First-principles data

| Crystal | Symmetry | System | Functional | Remark | Highest-frequency Γ mode without LO–TO splitting [cm⁻¹] |
|---|---|---|---|---|---|
| InHgPTe | R3m, #160 | - | r²SCAN | without LO-TO splitting | 292 |
| Mo₂N (dimolybdenum nitride) | R3̄m, #166 | - | r²SCAN | without LO-TO splitting | 625 |
| Cu₂TaAg | P6̄m2, #187 | - | PET-OMAD-S (machine-learned potential) | without LO-TO splitting | 228 |
| Cu₄TlS₃ | P4/mmm, #123 | - | GGA-PBEsol | without LO-TO splitting | 293 |
| AlHf₂ | I4/mcm, #140 | - | HSE | without LO-TO splitting | 419 |
| Ga₂CuPdCa | I4̄m2, #119 | - | GGA-PBEsol | without LO-TO splitting | 229 |
| CdLa3O | Pm-3m | -1% uniaxial strain along [110] | optB88-vdW | without LO-TO splitting | 355 |
| AlGa₂InO₆ | R3̄, #148 | (0001) plane strained biaxially by +1.5% | r²SCAN | without LO-TO splitting | 675 |